compound, symmetry, method, net magnetization [μB per atom]
V3PdAu, "I4mm, tetragonal", DFT-r2SCAN, 0.00
Pu7AsCl12, R-3, r2SCAN+U, 2.05
VRu2Rh, P4/mmm, DFT-r2SCAN, 0.00
TiTaB, "Cmcm, orthorhombic", DFT-r2SCAN, 0.31
Ag6NiBr12, "R-3, rhombohedral", r2SCAN+U+rVV10, 0.00
AcUZrO6, "P-31c, trigonal", r2SCAN+U, 0.11
Fe3Rh4Ge, "P4/mmm, tetragonal", DFT-r2SCAN, 0.49
Hf3NbFe2, "P4/mmm, tetragonal", DFT-r2SCAN, 0.00
CuCrF6, "R-3, rhombohedral", r2SCAN+U, 0.12
AgTeS2O8, "C2/m, monoclinic", r2SCAN+rVV10, 0.00
Fe5Zn3, "Pmm2, orthorhombic", DFT-r2SCAN, 1.67
CrNi7, Fm-3m, DFT-r2SCAN, 0.89